| Formula | Space group | System | Functional | Formation energy E<sub>f</sub> [eV] |
|---|---|---|---|---|
| α-quartz silicon(IV) oxide | P3<sub>1</sub>21, #152 | neutral lithium at an interstitial site, 27-site supercell, μ_Si at the Si-rich limit | PET-OMat-S (machine-learned potential) | -0.37 |